Calculated properties

the gas-phase dissociative ionization e⁻ + Cu(acac)(C2H4) → Cu(C2H4)⁺ + acac + 2 e⁻ (acac: acetylacetonato) was studied in PBE0-D3(BJ)//ωB97X-D3(BJ) (remark: not checked against measurements), where its E$_{th}$ (thermochemical, 0 K) equals 10.59 eV.